Sc-site La (8-fold site) in rhombohedral Sc4IrPt2Zn (R-3m) (1 of 16 replaced) was studied in MACE-MPA-0 (machine-learned potential), where its substitution energy equals 1.0 eV. Within PBEsol, Te substituting for P (site 1 of 3) in Ga4Al3P3Sb4 (Cm) (1 in 9) is found to have a computed gap between filled and empty levels of 0.000 eV. Within LDA, the (100) tetragonal CaMgSb surface (I4/mmm) (6.6 Å thin film) is found to have a work function of 3.3 eV. trigonal V2WMoTe8 (P3m1) was studied in r2SCAN, where its largest spin moment on one atom equals 1.255 μB. P-site As (next to 3 Ir and 6 Mg) in hexagonal MgIrP (P-62m) (doped with 11.1% arsenic) was studied in optPBE-vdW, where its density of states within about 0.4 eV of the Fermi level equals 0.290 states/eV per atom. Within PBEsol, RhNi4Cu4 (I4/mmm) is found to have a lowest optical phonon at the zone centre (negative if imaginary) of 153.3 cm⁻¹. Nb4CoAg2 (Cmmm) was studied in r2SCAN, where its volume equals 17 Å³ per atom. Pd-site Ru in cubic PdAl2 (Fm-3m) (1 of 16 replaced) was studied in r2SCAN (remark: doubtful), where its substitution energy equals 1.0 eV. Within AM05, Sn-site Pb in pirquitasite (Ag2ZnSnS4) (I-4) (1 of 4 replaced) is found to have a computed widest gap near the Fermi level of 0.698 eV and a computed gap between filled and empty levels of 0.322 eV. Within PBEsol, Fe3CoPtNi5 (Pm) is found to have a mean distance from Pt to its 12 nearest neighbours of 2.559 Å and a mean distance from Co to its 12 nearest neighbours of 2.505 Å. orthorhombic Y2FeIrGa4 (Amm2) was studied in PBEsol+DMFT (remark: not the ground state), where its computed band gap equals 0.0 eV. Within r²SCAN+SOC, the (111) cubic UIr3 surface (Pm-3m) (4.6 Å thin film) (remark: doubtful: it includes the strain energy of another functional's geometry) is found to have a surface energy of 2.2 J/m².